First-principles data

When an O vacancy near the interface of amorphous Y2O3 on amorphous SiO2 (5.6 Å into the amorphous SiO2 from interface 1, at a site bonded to 2 Si) is calculated with r²SCAN (remark: one site in one model; a metastable level in HSE06; includes a wider rearrangement of the stack; the same calculation in HSE06 missed its lab check), the ε(+1/0) − E_VBM, a-Y2O3 is 0.00 eV.